Simulation summary

orthorhombic Cl2ORu (space group Immm, orthorhombic) | rev-vdW-DF2 | magnetic moment: 0.0 Bohr magnetons per atom
monoclinic As4InLiSi2 (space group Pc, monoclinic) | HSE06 | theoretical direct band gap: 1.60 eV